Simulation summary

hybrid DFT (HSE06) run on m-HfO₂, Ru at the Hf position, charge -1, spin 1/2, about C1 symmetry, nucleus: Hf with 7 O at 2.04 to 2.25 Å, 3.32 Å from the atom with the most spin (remark: hardly checked against measurements for such a metal; the isotropic part lacks core polarization) finished: smallest-magnitude principal value of the ¹⁷⁷Hf hyperfine tensor = 9.80 MHz, principal component of A(¹⁷⁷Hf) with the second-largest magnitude = 9.94 MHz, largest-magnitude principal value of the ¹⁷⁷Hf hyperfine tensor = 11.6 MHz